LAK on r²SCAN geometries run on low-density amorphous InGaZnO4 (5.24 g/cm³), In atom (bonded to 5 O at 2.08 to 2.16 Å), defect-free quenched configuration #4 (remark: such values missed their lab check, which had only other elements; a learned potential made the glass) finished: indium-115 quadrupolar coupling C_Q = 115 MHz